First-principles data

crystal	space group	method	αR (VBM, r2SCAN) [eV Å]	r2SCAN VBM valley splitting [meV]
InTe	R3m	r²SCAN with spin-orbit coupling	0.15	0.000